Calculations on CuTaSi (I4/mmm, No. 139) with r2SCAN yield a formation energy of -0.43 eV/atom. Calculations on Na3SbSe3 (P213, No. 198) with r²SCAN+rVV10 yield a volume of 25.4 Å³/atom. With r²SCAN+U, we obtain for Ni2MgO4 (P4122, No. 91) a shear modulus of 68 GPa and a Young's modulus of 181 GPa. Calculations on Ga2ZnGeN4 (Pmn21, No. 31) (temperature: 300) with HSE06 yield a lattice thermal conductivity in its best direction at 300 K by the Boltzmann equation in HSE06 of 96.50 W/(m K), a mean lattice thermal conductivity with one isotope of each element at 300 K by the Boltzmann equation in HSE06 of 100.39 W/(m K), a share of the heat-carrying phonons' scattering that is by four-phonon collisions at 300 K by the Boltzmann equation in HSE06 of 3.2 %, a free path beyond which half of the heat is carried at 300 K by the Boltzmann equation in HSE06 of 566.7 nm, a lattice thermal conductivity along a at 300 K by the Boltzmann equation in HSE06 of 89.11 W/(m K) and a lattice thermal conductivity along b at 300 K by the Boltzmann equation in HSE06 of 90.75 W/(m K).